Crystal  Space group  System  Theory  Remark  Minimum resonant phonon-scattering frequency, sharp or broad, from the phase shifts δ(ω) [THz]
GaInZnO4  R3m  P atom occupying an In lattice site (PIn), modeled as ordered, charge state q = +2  HSE06 (partly with r2SCAN force constants) + T-matrix  not checked against measurements; the defect's scattering is probably a little low; a charged defect's resonance can depend on the cell's size; the real, disordered material conducts heat much less well  2.5
MgO  Fm-3m  Mn on Mg's site, neutral, 5 unpaired electrons  HSE06 (partly with r2SCAN force constants) + T-matrix  not checked against measurements; leaves out scattering by the defect's spin or reorientation  6.2
zinc-blende BN  -  F atom occupying a N lattice site (FN), net charge +2 e  PBEsol (partly with r2SCAN force constants) + T-matrix  not checked against measurements; the defect's scattering is probably a little low; a charged defect's resonance can depend on the cell's size  6.8
3C-SiC  F-43m  Pt atom occupying a Si lattice site (PtSi), net charge +2 e  PBEsol (partly with r2SCAN force constants) + T-matrix  not checked against measurements; the defect's scattering is probably a little low; a charged defect's resonance can depend on the cell's size; from a small supercell, whose images affect the defect strongly  3.3
corundum-type Ga2O3  -  H interstitial (H_i), net charge +1 e  HSE06 (partly with r2SCAN force constants) + T-matrix  not checked against measurements; the defect's scattering is probably a little low; a charged defect's resonance can depend on the cell's size  4.1
alpha-Al2O3  R-3c  Hf atom occupying an Al lattice site (HfAl), net charge -1 e  r2SCAN + T-matrix  not checked against measurements; the defect's scattering is probably a little low; a charged defect's resonance can depend on the cell's size  3.5
diamond cubic Si  Fd-3m  Tl on a lattice site (TlSi), net charge -1 e  r2SCAN + T-matrix  not checked against measurements  1.8
diamond-cubic Ge  Fd-3m  Ta on a lattice site (TaGe), charge state -1, 2 unpaired electrons  PBEsol (partly with r2SCAN force constants) + T-matrix  not checked against measurements; leaves out scattering by the defect's spin or reorientation; from a small supercell, whose images affect the defect strongly; the host's gap nearly or wholly closes in this functional; sensitive to a small gap between the defect's levels  1.5
wurtzite GaN  -  Pb atom occupying a Ga lattice site (PbGa), net charge +1 e  r2SCAN + T-matrix  not checked against measurements; the defect's scattering is probably a little low; a charged defect's resonance can depend on the cell's size  2.9
cubic BAs  F-43m  Ni interstitial (Ni_i), neutral charge state  r2SCAN + T-matrix  not checked against measurements; rough, as an atom is too loosely held to be harmonic  1.6
monoclinic HfO2  P2_1/c  F interstitial (F_i), net charge -1 e  HSE06 (partly with r2SCAN force constants) + T-matrix  not checked against measurements; the defect's scattering is probably a little low; a charged defect's resonance can depend on the cell's size; the host's anharmonic force constants fit less well than usual  4.8
zinc-blende AlAs  -  Cu interstitial (Cu_i), net charge +1 e  HSE06 (partly with r2SCAN force constants) + T-matrix  not checked against measurements; the defect's scattering is probably a little low; a charged defect's resonance can depend on the cell's size  1.9
2H-AlN  -  B atom occupying a N lattice site (BN), net charge +4, off-centre B in the optimised geometry, akin to an interstitial with an adjacent vacancy  r2SCAN + T-matrix  not checked against measurements; the defect's scattering is probably a little low; a charged defect's resonance can depend on the cell's size  4.3
B3 AlP  -  La atom occupying an Al lattice site (LaAl), neutral charge state  r2SCAN + T-matrix  not checked against measurements  1.3
zinc-blende Ge0.5Si0.5  -  Hf atom occupying a Si lattice site (HfSi), ordered structure, neutral charge state  r2SCAN + T-matrix  not checked against measurements; the real, disordered material conducts heat much less well  1.7
β-Si3N4  P63/m  Zn on Si's site, neutral, 2 unpaired electrons  HSE06 (partly with r2SCAN force constants) + T-matrix  not checked against measurements; leaves out scattering by the defect's spin or reorientation; this method makes the pure crystal's conductivity far too high; the force constants are rough  4.1
zinc-blende InP  F-43m  F on P's site, charge +2, F relaxed off the site  r2SCAN + T-matrix  not checked against measurements; the defect's scattering is probably a little low; a charged defect's resonance can depend on the cell's size; rough, as a distortion around the defect is nearly unstable  1.2
zinc-blende InAs  -  Li atom occupying an In lattice site (LiIn), net charge -2 e  r2SCAN + T-matrix  not checked against measurements; the defect's scattering is probably a little low; a charged defect's resonance can depend on the cell's size; the change in the bonds probably reaches beyond the atoms calculated; the host's gap nearly or wholly closes in this functional  2.3
wurtzite BeO  -  Li interstitial (Li_i), net charge +1 e  PBEsol (partly with r2SCAN force constants) + T-matrix  not checked against measurements; the defect's scattering is probably a little low; a charged defect's resonance can depend on the cell's size  14
zinc-blende GaAs  F-43m  H interstitial (H_i), net charge -1 e  PBEsol (partly with r2SCAN force constants) + T-matrix  not checked against measurements; the defect's scattering is probably a little low; a charged defect's resonance can depend on the cell's size; from a small supercell, whose images affect the defect strongly  1.4
cubic diamond (C)  -  In on a lattice site (InC), net charge -1 e  r2SCAN + T-matrix  not checked against measurements  6.2